{"compound": "rhombohedral AlF3", "method": "r²SCAN", "magnetization M [μB per atom]": 0.00}
{"compound": "Na5Si(PO4)3", "space_group": "R-3, rhombohedral", "method": "GGA-PBEsol", "magnetization M [μB per atom]": 0.00}
{"compound": "Li-In compound Li2In3", "space_group": "P4/nmm, tetragonal", "method": "r²SCAN", "magnetization M [μB per atom]": 0.00}
{"compound": "LaP3O9", "space_group": "C2/c, monoclinic", "method": "r²SCAN", "magnetization M [μB per atom]": 0.00}
{"compound": "defect chalcopyrite ZnAl2Te4", "method": "r²SCAN", "magnetization M [μB per atom]": 0.00}
{"compound": "GaSnO(BO3)", "space_group": "Pbcn, orthorhombic", "method": "r2SCAN+rVV10", "magnetization M [μB per atom]": 0.00}
{"compound": "barium aluminum germanide BaAl6Ge2", "space_group": "P4/mmm, tetragonal", "method": "r²SCAN", "magnetization M [μB per atom]": 0.00}
{"compound": "barium copper arsenide BaCu2As2", "space_group": "I4/mmm, tetragonal", "method": "GGA-PBEsol", "magnetization M [μB per atom]": 0.00}
{"compound": "hafnium molybdenum carbide HfMoC2", "space_group": "R-3m, rhombohedral", "method": "r²SCAN", "magnetization M [μB per atom]": 0.00}
{"compound": "Ge3SiS2F6", "space_group": "P31m", "method": "r²SCAN", "magnetization M [μB per atom]": 0.00}
{"compound": "FeSn2", "space_group": "I4/mcm", "method": "r²SCAN", "magnetization M [μB per atom]": 0.00}
{"compound": "CsNO3", "space_group": "Pmmn, orthorhombic", "method": "r2SCAN+rVV10", "magnetization M [μB per atom]": 0.00}